Calculated properties

Ba2 C4 N4 O4 (space group P-1, #2)
functional: hybrid DFT (HSE06)
ΔHf: -1.27 eV atom⁻¹

Zr(HF)(HNO3)15(XeF2)12(NO3)Xe3F7 (space group Cm)
functional: r²SCAN+D4
ΔHf: -0.65 eV atom⁻¹

Er1 O9 V3 (space group C2/c, #15)
functional: DFT (r2SCAN)
ΔHf: -2.83 eV atom⁻¹

Cu1 Ga1 S4 Zn2 (space group Cm, #8)
functional: hybrid DFT (HSE06)
ΔHf: -0.82 eV atom⁻¹

La4Au (space group I4/m)
functional: DFT (PBEsol)
ΔHf: -0.29 eV atom⁻¹

Pd8Pt7RuF48 (space group R-3)
functional: r²SCAN0
ΔHf: -1.72 eV atom⁻¹

4H-BaMnO3 (space group P63/mmc)
functional: r²SCAN+U
ΔHf: -2.53 eV atom⁻¹

O3 Si1 Sn1 (space group P2/c, #13)
functional: r²SCAN+rVV10
ΔHf: -2.38 eV atom⁻¹

milotaite (PdSbSe)
functional: DFT (r2SCAN)
ΔHf: -0.44 eV atom⁻¹

Bi15 Lu1 O56 Zr16 (space group R-3m, #166)
functional: DFT (r2SCAN)
ΔHf: -2.63 eV atom⁻¹

quadruple perovskite LaCu3Ru4O12
functional: DFT (PBEsol)
ΔHf: -1.24 eV atom⁻¹

LiInS2 (lithium indium disulfide) (space group Pna21, #33)
functional: DFT (r2SCAN)
ΔHf: -1.14 eV atom⁻¹

MgZn2Se3 (space group Cc)
functional: r²SCANh
ΔHf: -1.09 eV atom⁻¹

Cu3 Se2 (space group P-421m, #113)
functional: DFT (r2SCAN)
ΔHf: -0.19 eV atom⁻¹
observed: formation enthalpy -96.8 kJ/mol (298 K)

Fe3Pt2 (space group I4/mmm)
functional: DFT (r2SCAN)
ΔHf: -0.26 eV atom⁻¹

Cu4 Te4 Ti1 (space group P-43m, #215)
functional: DFT (r2SCAN)
ΔHf: -0.34 eV atom⁻¹